the first transition state in the aqueous cleavage of the Si-Si bond of SiH2(SiH3)-SiH3 (a cluster model of silicon) by water (helped by ethylenediamine), 3 further explicit waters, etchant at 1 mol/L, associative path; at this point: Si-O forms and H transfer by B3LYP-D4/C-PCM => silicon–silicon separation along the bond to the leaving group 2.341 Å, imag. freq. (abs. value) 95 1/cm, interatomic distance r(Si-O) for the developing bond 2.376 Å, entering group–reaction centre–leaving group angle 86 degrees
the gas-phase dissociative electron attachment e⁻ + Zr(NEtMe)4 → Zr(NEtMe)3 + NEtMe⁻ by PBE0-D3(BJ)//ωB97X-D3(BJ) (remark: not checked against measurements) => thermochemical threshold at 0 K 3.17 eV
non-crystalline In–Ga–Zn oxide with [In]:[Ga]:[Zn] = 4:2:3, O atom (bonded to 1 In, 1 Ga and 1 Zn; 3.01 Å from the defect) at interstitial H (charge +1; as a hydroxyl; nearest metals Zn at 2.5 Å, Zn at 2.5 Å, In at 2.5 Å, Ga at 2.8 Å and Ga at 2.8 Å) by LAK on r²SCAN geometries (remark: such values missed their lab check; a learned potential made the glass) => ¹⁷O NMR quadrupolar coupling parameter C_Q 2.91 MHz
glassy Ga2O3, Ga atom (bonded to 5 O; to 4 O without the defect; 3.20 Å from the defect) at an O vacancy holding one H (charge +1; as H on metal; the missing O was bonded to 3 Ga; nearest metals Ga at 1.7 Å, Ga at 1.9 Å, Ga at 2.1 Å, Ga at 3.3 Å and Ga at 3.4 Å) by HSE06 on r²SCAN geometries (remark: such values missed their lab check; a learned potential made the glass) => nuclear quadrupole coupling constant C_Q of ⁷¹Ga -6.3 MHz
non-crystalline In–Ga–Zn oxide with [In]:[Ga]:[Zn] = 1:1:2, O atom (neighbours Ga at 1.86 Å (which has 4 O), Zn at 2.04 Å (4 O), In at 2.13 Å (4 O), In at 2.46 Å (6 O); 2.4 Å from the defect) at an O vacancy holding one H (charge +1; as H on metal; the missing O was bonded to 1 In, 1 Ga and 2 Zn; nearest metals Zn at 2.0 Å, Zn at 2.0 Å, In at 2.2 Å, Ga at 2.5 Å and Zn at 3.4 Å) by LAK on r²SCAN geometries (remark: such values missed their lab check; a learned potential made the glass) => ¹⁷O NMR quadrupolar coupling parameter C_Q 3.99 MHz, asymmetry parameter η of the electric field gradient tensor 0.12
amorphous InGaZnO4 of low density (4.75 g/cm³), O atom (bonded to 2 In and 1 Ga; 2.78 Å from the defect) at an O vacancy holding one H (charge -1; as H on metal; the missing O was bonded to 2 Ga and 1 Zn; nearest metals Zn at 1.7 Å, Ga at 1.7 Å, Ga at 2.9 Å, Ga at 3.5 Å and In at 3.8 Å) by r2SCAN (remark: such values missed their lab check; a learned potential made the glass; metals trap two of the electrons, and in HSE06 such forms are almost never as stable as charge +1) => ¹⁷O NMR quadrupolar coupling parameter C_Q 4.73 MHz, asymmetry parameter η of the electric field gradient tensor 0.50
surface reaction SiF(CH3)3_ads → SiF(CH3)2_ads + CH3_ads over Ru(0001) by rev-vdW-DF2 => breaking Si-C bond distance at the TS 2.11 Å, modulus of the imaginary harmonic frequency of the transition structure on a rigid slab 206 1/cm, Q_ads^TS (Bader, net) -0.10 e, zero-point vibrational energy correction to the forward reaction barrier -0.10 eV
gaseous Mo((CH3)3CNH)((CH3)3CN)(N(CH3)2)2(OH) by ωB97X-D3(BJ) => μ 3.09 D